compound	symmetry	system	method	remark	classical hole capture barrier at charge +2 from the configuration coordinate diagram [eV]	Marcus barrier for hole capture in charge state +2 [eV]
monoclinic hafnium oxide	P2_1/c, No. 14	N–Ta defect pair (N_O–Ta_Hf), O site, CN = 3 (Hf), d_avg = 2.08 Å, M = 1 μB (q = +3), 0 μB (q = +2), metastable at q = +2	DFT-HSE06	one charge is never the lowest (negative U); the pair isn't bound at some charges; the host also self-traps holes; such barriers missed their lab check, and real ones can be far lower	0.05	0.04